DFT results

r2SCAN gives neutral Vac$_{\mathrm{Pt}}$ (12-fold site) in Pt$_5$AlSi (space group P4/mmm) (cell size N$_{atoms}$ = 28) a density of electronic states g(E) within roughly 0.4 eV on either side of the Fermi level of 0.369 states/eV per atom.
r2SCAN+SOC gives Pd$_{\mathrm{Al}}$ in D0c Pt$_3$Al (doped with 25% palladium) a density of electronic states g(E) within roughly 0.4 eV on either side of the Fermi level of 0.822 states/eV per atom.
r2SCAN predicts that C$_{\mathrm{Se}}$ in Zr$_3$Se$_2$ (space group I4/mmm) (doped with 10% carbon) has a density of electronic states g(E) within roughly 0.4 eV on either side of the Fermi level of 0.502 states/eV per atom.
HISS gives neutral Al$_{\mathrm{Ni}}$ in NbCoNiAl (space group F$\bar{4}$3m) (cell size N$_{atoms}$ = 32) a density of electronic states g(E) within roughly 0.4 eV on either side of the Fermi level of 0.311 states/eV per atom, a spin polarisation near the Fermi level of 9.08 %, a net spin magnetisation per cell of 17.13 Bohr magnetons and a largest local magnetic moment (spin contribution) of 1.783 Bohr magnetons.
LDA gives ZrTi$_2$MoN$_2$ (space group P2/m) a density of electronic states g(E) within roughly 0.4 eV on either side of the Fermi level of 0.517 states/eV per atom.
r2SCAN+rVV10 predicts that Li$_{\mathrm{Ga}}$ in MnRh$_2$Ga (space group P4/mmm) (1 of 8 replaced) has a density of electronic states g(E) within roughly 0.4 eV on either side of the Fermi level of 0.538 states/eV per atom, a spin polarisation near the Fermi level of 44.41 %, a net spin magnetisation per cell of 34.79 Bohr magnetons and a largest local magnetic moment (spin contribution) of 3.896 Bohr magnetons.
PBEsol predicts that S substituting for Te (next to 3 Cu and 1 Sn) in Cu2SnTe3 (space group Cm) (1 in 15) has a density of electronic states g(E) within roughly 0.4 eV on either side of the Fermi level of 0.243 states/eV per atom.
mBEEF gives Y$_6$Cu$_6$Te$_2$Se (space group P$\bar{6}$2m) a density of electronic states g(E) within roughly 0.4 eV on either side of the Fermi level of 0.613 states/eV per atom.
PBEsol gives In substituting for Mo in TiMoSi3C5 (space group P3m1) (1 in 4) (remark: doubtful: the average over energy may be far from the value at the Fermi level itself, and can even change the other way) a density of electronic states g(E) within roughly 0.4 eV on either side of the Fermi level of 0.266 states/eV per atom.
PBEsol gives neutral Vac$_{\mathrm{Au}}$ in Au$_2$Ag$_3$ (space group C2/m) (cell size N$_{atoms}$ = 30) a density of electronic states g(E) within roughly 0.4 eV on either side of the Fermi level of 0.257 states/eV per atom.
PBEsol gives Li$_{\mathrm{Zn}}$ in W$_2$Ir$_3$Zn (space group P4/mmm) (1 of 4 replaced) a density of electronic states g(E) within roughly 0.4 eV on either side of the Fermi level of 0.514 states/eV per atom.
r2SCAN gives neutral H$_{\mathrm{i}}$ in Hf$_4$ZnN$_2$ (space group P2$_1$/m) (cell size N$_{atoms}$ = 28) a density of electronic states g(E) within roughly 0.4 eV on either side of the Fermi level of 0.288 states/eV per atom.
PBEsol gives neutral Vac$_{\mathrm{Pd}}$ (site 2 of 4) in Pd$_8$AgZn$_2$ (space group C2/m) (cell size N$_{atoms}$ = 33) a density of electronic states g(E) within roughly 0.4 eV on either side of the Fermi level of 0.839 states/eV per atom.
LDA gives Pb$_{\mathrm{In}}$ (6-fold site) in NiIn$_3$ (space group P4$_2$/mnm) (1 of 24 replaced) a density of electronic states g(E) within roughly 0.4 eV on either side of the Fermi level of 0.505 states/eV per atom.
AM05 predicts that Mo substituting for Ti in NiAs-type TiSe (space group P63/mmc) (1 in 18) has a density of electronic states g(E) within roughly 0.4 eV on either side of the Fermi level of 0.721 states/eV per atom.
PBEsol predicts that Nb$_2$Ni$_7$ (space group C2/m) has a density of electronic states g(E) within roughly 0.4 eV on either side of the Fermi level of 0.891 states/eV per atom, a Hill-averaged shear modulus G$_H$ of 99.17 GPa, a Young's modulus E in the Hill approximation of 261.5 GPa and a polycrystalline Poisson's ratio ν (Hill average) of 0.319.